{"compound": "orthorhombic LaLuO3(111) on a hexagonal AlN(10-10) substrate", "method": "r2SCAN+rVV10", "work per unit area to separate the interface into two free surfaces [J/m2]": 2.28, "shortest interatomic distance across the interface [angstrom]": 1.75, "interface dipole Δ [eV]": -1.74}
{"compound": "vertical PtSeTe/HfS2 heterostructure of monolayers", "method": "r2SCAN+rVV10 with HSE06 band edges", "remark": "unreliable, as it has next to no gap; this method failed a lab check: barrier for holes", "valence-band edge of HfS2 above that of PtSeTe [eV]": -1.89}
{"compound": "P-3m1 HfS2(0001) on R-3 CaSnO3(0001)", "method": "r2SCAN+rVV10", "work per unit area to separate the interface into two free surfaces [J/m2]": 0.352, "shortest interatomic distance across the interface [angstrom]": 2.86, "interface dipole Δ [eV]": 0.938}
{"compound": "Fm-3m HfO2(111) on I4/mmm Ba2ZrO4(001)", "method": "r2SCAN+rVV10 with HSE06 band edges", "valence-band edge of HfO2 above that of Ba2ZrO4 [eV]": -0.617, "conduction-band edge of HfO2 above that of Ba2ZrO4 [eV]": 0.205}
{"compound": "CaHfSi2O7", "space_group": "C2", "method": "r2SCAN", "K0 [GPa]": 152}
{"compound": "cubic YN(100)/SiO2(100) (I-42d) heterojunction, fit 2", "method": "r2SCAN+rVV10 with HSE06 band edges", "valence-band edge of YN above that of SiO2 [eV]": 3.57, "conduction-band edge of YN above that of SiO2 [eV]": -3.20}
{"compound": "cubic AlP(110)/rhombohedral KNdS2(10-11) heterojunction, fit 3", "method": "r2SCAN+rVV10 with HSE06 band edges", "remark": "4f levels left out", "valence-band edge of AlP above that of KNdS2 [eV]": 0.967, "conduction-band edge of AlP above that of KNdS2 [eV]": 0.160}
{"compound": "beta-Sr2SiO4", "space_group": "P21/c", "method": "r2SCAN", "cell volume per atom [Å3/atom]": 14.0}